DFT results

GdLiCl4 (I41/a), (1 1 2) surface, terminated by half a plane of Cl over Cl, half a plane of Cl and Cl, from the bulk band edges | hybrid DFT (HSE06) | EA: 3.28 eV
ordered In0.5Ga0.5Sb (I-42d), (0 0 1) surface, terminated by half a plane of Sb over InGa, from the bulk band edges | hybrid DFT (HSE06) | EA: 4.21 eV
CsFe3Se2O6F6 (P-3m1), (10-12) surface, terminated by F over O, from the bulk band edges | r2SCAN+U | EA: 5.21 eV
SrAsF7 (P-1), (0 1 0) surface, terminated by F over F, from the bulk band edges | DFT (r2SCAN) | EA: 4.08 eV
BeZn3O4 (Pmn21), (0 1 0) surface, terminated by Zn2O2 over BeO, from the bulk band edges | hybrid DFT (HSE06) | EA: 3.56 eV
Cu2LuO4 (C2/c), (1 1 1) surface, terminated by Cu over O, from the bulk band edges | hybrid DFT (HSE06) | EA: 4.26 eV
FeS6F2 (P-1), (0 1 2) surface, terminated by S over F, from the bulk band edges | r2SCAN+rVV10 | EA: 3.95 eV
SnCsSe3 (P-1), (0 1 0) surface, terminated by Cs over Se, from the bulk band edges | hybrid DFT (HSE06) | EA: 3.13 eV
ZrV2O7 (Pa-3), (100) surface, ending in O over V, from the bulk band edges | hybrid DFT (HSE06) | EA: 5.89 eV
Al(OH)2Br·2H2O (C2/c), (1 0 0) surface, terminated by half a plane of H over half a plane of H and O, from the bulk band edges | hybrid DFT (HSE06) | EA: 0.75 eV
TiRu2Si (Fm-3m), (1 1 1) surface, terminated by Ti over Ru, from the bulk band edges | DFT (r2SCAN) | EA: 2.74 eV
CsP7 (Pbcm), (0 1 0) surface, terminated by P over 2 P, from the bulk band edges | hybrid DFT (HSE06) | EA: 3.15 eV
lead aluminate (PbAl2O4) (Ama2), (1 0 0) surface, terminated by PbO over AlO, from the bulk band edges | DFT (r2SCAN) | EA: 2.12 eV
TiCa4N4 (P-1), (0 0 1) surface, terminated by Ca over CaN, from the bulk band edges | hybrid DFT (HSE06) | EA: 0.09 eV
La2OSeF2 (R-3m), (0001) surface, terminated by F over F and La, from the bulk band edges | DFT (r2SCAN) | EA: 2.03 eV
tetragonal perovskite strontium hafnium oxide, (0 0 1) surface, terminated by HfO2 over SrO, from the bulk band edges | hybrid DFT (HSE06) | EA: 0.56 eV